r²SCAN on r²SCAN+rVV10 geometries predicts that a surface Rh atom (bonded to 9 Rh, and to Ta of the adsorbate; 0.1 Å above the adsorbate-free surface's top heavy atom) beside intact adsorbed Ta(NMe2)5 on bare Rh(111) slab (surface concentration Γ = 1.01 nm⁻²) (remark: at best metastable, as a reacted form is lower) has a ground-state partial charge on Rh from Bader analysis of -0.28 e and a Rh Bader charge (core-hole state, incl. hole charge) of -0.34 e.